Calculated properties

| compound | system | functional | remark | seg. energy vs. mid-slab position (negative = favourable) [eV per Si] |
|---|---|---|---|---|
| vacuum-separated HfO2 (-111) slab containing 6 cation layers and constructed from the monoclinic structure (space group P21/c) | with 2 H2O taken up on each face, doped with 1 Si for Hf per 44 Å² cell, dopants in the outermost cation layer | r2SCAN on r2SCAN+rVV10 geometries | the same calculation in r2SCAN+rVV10 missed its lab check; includes a lasting rearrangement of the host | -1.327 |